When an O atom (neighbours Ga at 1.90 Å (which has 3 O), Zn at 1.97 Å (4 O), In at 2.14 Å (5 O); 1.94 Å from the defect) at an O vacancy holding one H (charge -1; as H on metal; the missing O was bonded to 3 Ga; nearest metals Ga at 1.9 Å, Ga at 2.4 Å, Ga at 2.5 Å, Ga at 2.7 Å and Zn at 3.4 Å) in amorphous InGaZnO4 (cooled at 3 K/ps) is calculated with HSE06 ΔSCF on r2SCAN geometries (remark: not checked against measurements; a learned potential made the glass; it may ionize in a larger cell; metals trap two of the electrons, and in HSE06 such forms are almost never as stable as charge +1; without the cell's charged background, about 0.2 eV higher per unit of positive charge), the ΔEB(O 1s) with respect to the pristine-film O average is -0.85 eV.